A neutral missing Ca atom (v$_\text{Ca}$) in CaCN$_2$ in C2/m, No. 12 (under -0.5% of biaxial strain in the (0001) plane, 32-atom cell) was studied in PBEsol, where its average nearest-neighbor outward relaxation at the defect site equals 0.243 angstrom and its greatest distance moved by any host atom equals 0.251 angstrom.
A neutral Zn vacancy (site 5 of 5) in Cd5Zn5S2Te8 in P1 (40-atom cell) was studied in PBEsol, where its average nearest-neighbor outward relaxation at the defect site equals -0.203 angstrom and its greatest distance moved by any host atom equals 0.412 angstrom.
Within PBEsol, a neutral missing Mg atom (v$_\text{Mg}$) (site 1 of 2) in ordered MgGe$_{0.5}$Si$_{0.5}$N$_2$ in P2$_1$, No. 4 (32-atom cell) is found to have an average nearest-neighbor outward relaxation at the defect site of 0.175 angstrom and a greatest distance moved by any host atom of 0.265 angstrom.
A neutral Si-on-Co antisite in Co2NiSi6 in I4/mmm (45-atom cell) was studied in PBE, where its average nearest-neighbor outward relaxation at the defect site equals 0.138 angstrom and its greatest distance moved by any host atom equals 0.156 angstrom.
Within PBE, a neutral missing Cu atom (v$_\text{Cu}$) (site 1 of 3) in AuCuSn$_2$ intermetallic in R3, No. 146 (24-atom cell) is found to have an average nearest-neighbor outward relaxation at the defect site of -0.056 angstrom and a greatest distance moved by any host atom of 0.072 angstrom.
Within PBEsol, a neutral missing Hf atom (v$_\text{Hf}$) in HfC (hafnium carbide) in I4/mmm, No. 139 (under +1% of biaxial strain in the (001) plane, 32-atom cell) is found to have an average nearest-neighbor outward relaxation at the defect site of 0.099 angstrom and a greatest distance moved by any host atom of 0.104 angstrom.
A neutral missing S atom (v$_\text{S}$) (site 1 of 3) in ordered MoS$_{1.5}$Se$_{0.5}$ in Pm, No. 6 (36-atom cell) was studied in r2SCAN+D3(BJ), where its average nearest-neighbor outward relaxation at the defect site equals -0.011 angstrom and its greatest distance moved by any host atom equals 0.091 angstrom.
A neutral Fe vacancy (12-fold site) in tetragonal Fe2As in P4/nmm (24-atom cell) was studied in PBE, where its average nearest-neighbor outward relaxation at the defect site equals -0.063 angstrom and its greatest distance moved by any host atom equals 0.224 angstrom.
Within PBEsol, a neutral missing Zn atom (v$_\text{Zn}$) in ZnAl$_2$ intermetallic in P-3m1, No. 164 (24-atom cell) is found to have an average nearest-neighbor outward relaxation at the defect site of -0.041 angstrom and a greatest distance moved by any host atom of 0.088 angstrom.
A neutral missing O atom (v$_\text{O}$) (site 2 of 6) in Zn$_3$InGaO$_6$ (zinc indium gallium oxide) in R3m, No. 160 (33-atom cell) was studied in PBEsol, where its average nearest-neighbor outward relaxation at the defect site equals -0.132 angstrom and its greatest distance moved by any host atom equals 0.237 angstrom.
A neutral Si antisite on the Mn site (Si$_\text{Mn}$) in LaMn$_2$Si$_2$ (lanthanum manganese silicide) in I4/mmm, No. 139 (25-atom cell) was studied in PBE, where its average nearest-neighbor outward relaxation at the defect site equals 0.107 angstrom and its greatest distance moved by any host atom equals 0.113 angstrom.
A neutral Th antisite on the Pt site (Th$_\text{Pt}$) in ThPt$_2$ intermetallic in Fd-3m, No. 227 (24-atom cell) was studied in r2SCAN, where its average nearest-neighbor outward relaxation at the defect site equals 0.037 angstrom and its greatest distance moved by any host atom equals 0.179 angstrom.